First-principles data

1. In-Zn-O in the amorphous phase (In:Zn at. ratio 1:2), O atom (bonded to 4 Zn at 1.94 to 2.02 Å), defect-free, melt-quenched sample 2: r2SCAN with semicore states (remark: such values missed their lab check; a learned potential made the glass) ¹⁷O quadrupole coupling C_Q (eQV_zz/h) 2.81 MHz